Computed values

amorphous SiO2 surface with an OH density of 4.1 nm⁻², reaction O-H* + O-NbF4* → (O)2NbF3* + HF (later ligand exchange; following O-H* + NbF5 → O-NbF4* + HF; the grafted Nb is bonded to one O and one OH of the surface), periodic surface cell, 1.45 nm² by HSE06-D3(BJ)//r2SCAN+rVV10 (remark: not checked against measurements; one patch of a glass that a learned potential made) => energy of reaction to the separated products 1.30 eV, reaction energy including product desorption, at the best site found 1.09 eV, energy change of reaction up to the adsorbed products 1.09 eV, energy of desorption of the gaseous product 0.20 eV
hydroxylated monoclinic HfO2(001), with 7.6 bridging OH per nm², reaction O-H* + O-Ta(NtBu)(NEt2)2* → (O)2Ta(NtBu)(NEt2)* + HNEt2 (later ligand exchange; following O-H* + Ta(NtBu)(NEt2)3 → O-Ta(NtBu)(NEt2)2* + HNEt2; the grafted Ta is bonded to two O and one OH of the surface), 1.06 nm² cell by r2SCAN+rVV10 => zero-point energy correction to the activation energy -0.12 eV, zero-point correction to the reaction energy to the separated products -0.01 eV